RbRuS2 in C2/c (at 1.5 GPa) was studied in PBEsol+DMFT, where its largest screened d-shell local moment in the paramagnetic phase equals 0.271 μB, its largest instantaneous d-electron local moment equals 1.610 μB and its effective mass enhancement equals 1.181.
CdZrSi₂O₇ in C2, No. 5 (-3% uniaxial strain along [100]) was studied in r2SCAN, where its average volume per atom equals 12 A^3/atom.